DFT results

compound  case  functional  remark  result
conversion of adsorbed CH3NC(CH2)NCH2 and adsorbed oxygen into adsorbed CH3NC(CH2)NCH and adsorbed OH on Ru(10-11)  -  rev-vdW-DF2  this method missed its lab check  activation energy Ea (reference: reactants adsorbed separately) 1.38 eV
an intermediate of the gas-phase ligand exchange MoO2F2 + Al(CH3)2Cl → MoO2ClF + Al(CH3)2F  singlet, with both the old and the new bonds  ωB97M-V//ωB97X-D3(BJ)  not checked against measurements  H − H(separated reactants) at 298 K -97.9 kJ/mol